crystal, symmetry, case, theory, result
Na2W2O7 (disodium ditungstate), Cmce, point defect V_{O}, "the study of a defect (r²SCAN, against HSE06's band edges)", "defect formation energy E_f (E_F at midgap, most favorable chemical potentials) 1.34 eV"
Ba2B4Se13, P21/c, interstitial H, "the study of a defect (r²SCAN, against HSE06's band edges)", "defect formation energy E_f (E_F at midgap, most favorable chemical potentials) 1.02 eV"
Hf3GeO8, P-43m, point defect Li_{i}, "the study of a defect (r²SCAN, against HSE06's band edges)", "defect formation energy E_f (E_F at midgap, most favorable chemical potentials) 1.66 eV; mid-gap formation enthalpy ΔH_f of the Li interstitial (Δμ_Li = 0 relative to the element) -0.55 eV"
Bi2Al4O9, Pbam, point defect F_{i}, "the study of a defect (r²SCAN, against HSE06's band edges, with one trapped carrier's self-interaction removed)", "defect formation energy E_f (E_F at midgap, most favorable chemical potentials) 0.75 eV; mid-gap formation enthalpy ΔH_f of the F interstitial (Δμ_F = 0 relative to the element) -2.23 eV"
Li2CuPS4, I-4, Ni on Cu's site, "the study of a defect (r²SCAN, against HSE06's band edges)", "defect formation energy E_f (E_F at midgap, most favorable chemical potentials) 0.84 eV"
CuMgPS4, I-4, point defect Ni_{Cu}, "the study of a defect (r²SCAN, against HSE06's band edges)", "defect formation energy E_f (E_F at midgap, most favorable chemical potentials) 1.10 eV"
ordered Na0.5Li1.5CdIn2S5, P21, point defect Ca_{In}, "the study of a defect (r²SCAN+rVV10, against HSE06's band edges, with one trapped carrier's self-interaction removed)", "defect formation energy E_f (E_F at midgap, most favorable chemical potentials) 1.33 eV"
ZnBe3Te4, P63mc, interstitial H, "the study of a defect (r²SCAN+rVV10, against HSE06's band edges)", "defect formation energy E_f (E_F at midgap, most favorable chemical potentials) 1.61 eV"